Calculated properties

Calculations on the gas-phase dissociative electron attachment e⁻ + CoCp(py) → Co(py)⁻ + Cp (py: pyridine) with PBE0-D3(BJ)//ωB97X-D3(BJ) (remark: not checked against measurements; the double hybrid and the other functionals disagree; a ground state's spin is unsure) yield a thermodynamic threshold energy at 0 K of 2.82 eV.

Calculations on the gas-phase dissociative ionization e⁻ + Se(OiPr)2 → Se(OiPr) + OiPr⁺ (rearranged) + 2 e⁻ with ωB97M-V//ωB97X-D3(BJ) (remark: not checked against measurements) yield a thermodynamic threshold energy at 0 K of 8.01 eV.